Crystal  Space group  Theory  Result
Pb5Zr3Ti2O15  Cm  r2SCAN meta-GGA  mean Bader basin volume (Pb) 20.7 Å³; mean Bader basin volume (Zr) 10.0 Å³; mean Bader basin volume (Ti) 7.1 Å³; mean Bader basin volume (O) 13.2 Å³
MgCdSnCl6  #163  r²SCAN+rVV10  mean Bader basin volume (Mg) 5.5 Å³; mean Bader basin volume (Cd) 15.7 Å³; mean Bader basin volume (Sn) 22.5 Å³; mean Bader basin volume (Cl) 30.5 Å³
ScTaO4  Pnc2  r2SCAN meta-GGA  mean Bader basin volume (Sc) 8.5 Å³; mean Bader basin volume (Ta) 9.1 Å³; mean Bader basin volume (O) 13.1 Å³
La2Mg4NiCu  #38  r2SCAN meta-GGA  mean Bader basin volume (La) 27.5 Å³; mean Bader basin volume (Mg) 13.0 Å³; mean Bader basin volume (Ni) 38.5 Å³; mean Bader basin volume (Cu) 37.2 Å³
C28H30N4O4  P-1  r²SCAN+rVV10  mean Bader basin volume (C) 9.6 Å³; mean Bader basin volume (H) 6.1 Å³; mean Bader basin volume (O) 16.1 Å³; mean Bader basin volume (N) 14.7 Å³
Ca2AuAl7  #99  r2SCAN meta-GGA  mean Bader basin volume (Ca) 14.6 Å³; mean Bader basin volume (Au) 37.5 Å³; mean Bader basin volume (Al) 19.7 Å³
Ba5Ti4TaO15  #65  r²SCAN+U  mean Bader basin volume (Ba) 20.5 Å³; mean Bader basin volume (Ti) 7.2 Å³; mean Bader basin volume (Ta) 8.8 Å³; mean Bader basin volume (O) 12.4 Å³
VCo6Ga  #123  r2SCAN meta-GGA  mean Bader basin volume (V) 9.2 Å³; mean Bader basin volume (Co) 11.6 Å³; mean Bader basin volume (Ga) 11.7 Å³
CsCaErBr6  #149  r²SCAN+rVV10  mean Bader basin volume (Cs) 40.3 Å³; mean Bader basin volume (Ca) 13.7 Å³; mean Bader basin volume (Er) 15.1 Å³; mean Bader basin volume (Br) 43.0 Å³
BaSb(PO4)2  #147  r2SCAN meta-GGA  mean Bader basin volume (Ba) 24.6 Å³; mean Bader basin volume (Sb) 12.0 Å³; mean Bader basin volume (P) 2.9 Å³; mean Bader basin volume (O) 15.8 Å³
La4InSbN  #63  r²SCAN+rVV10  mean Bader basin volume (La) 25.4 Å³; mean Bader basin volume (In) 45.7 Å³; mean Bader basin volume (Sb) 45.8 Å³; mean Bader basin volume (N) 15.1 Å³
SrAg3Ti4O12  #204  r2SCAN meta-GGA  mean Bader basin volume (Ag) 14.2 Å³; mean Bader basin volume (Sr) 14.1 Å³; mean Bader basin volume (Ti) 6.9 Å³; mean Bader basin volume (O) 11.4 Å³
Y5IrAu4  #123  r2SCAN meta-GGA  mean Bader basin volume (Y) 15.2 Å³; mean Bader basin volume (Ir) 28.7 Å³; mean Bader basin volume (Au) 29.8 Å³
ThMn2Si2  #139  r2SCAN meta-GGA  mean Bader basin volume (Th) 22.1 Å³; mean Bader basin volume (Mn) 13.5 Å³; mean Bader basin volume (Si) 19.6 Å³
Y2ScPt3Si4  #115  r2SCAN meta-GGA  mean Bader basin volume (Y) 15.4 Å³; mean Bader basin volume (Sc) 10.6 Å³; mean Bader basin volume (Pt) 26.0 Å³; mean Bader basin volume (Si) 15.2 Å³
Zr4Ti3  #176  r2SCAN meta-GGA  mean Bader basin volume (Zr) 23.1 Å³; mean Bader basin volume (Ti) 17.7 Å³